Calculated properties

r²SCAN run on Ta2Ti4SnPb (C2) finished: average nearest-neighbor distance around Ti (CN = 14) = 3.074 Å, average nearest-neighbor distance around Ta (CN = 14) = 3.060 Å